- MnHgSeTe (P3m1), fixed HgZnSeTe cell: HSE06 highest spin magnetic moment among all atomic sites 4.537 μB
- Sr2MnGe2OS6 (P-421m), spins ferromagnetic: r2SCAN+rVV10 highest spin magnetic moment among all atomic sites 4.322 μB
- Ni$_3$CaSiGe$_3$O$_{12}$ (R$\bar{3}$): MS1 highest spin magnetic moment among all atomic sites 0.000 μB
- InPt$_2$Cr (P4/mmm), biaxially strained by -1.2% in the (001) plane: LDA highest spin magnetic moment among all atomic sites 3.311 μB
- NbMnSe$_3$ (P2$_1$/m), fixed MnVSe$_3$ cell: HISS highest spin magnetic moment among all atomic sites 4.123 μB
- C$_{14}$H$_8$CuN$_6$O$_2$ (P$\bar{1}$), P = 3 GPa: HSE06+D3(BJ) highest spin magnetic moment among all atomic sites 0.657 μB
- hexagonal triuranium octaoxide, initial space group Amm2: HSE12s highest spin magnetic moment among all atomic sites 0.602 μB
- PdFeCl4 (I-4), spins up-up-down-down: PBEsol highest spin magnetic moment among all atomic sites 3.411 μB, energy referenced to the calculation started from parallel spins 37.49 meV per Fe atom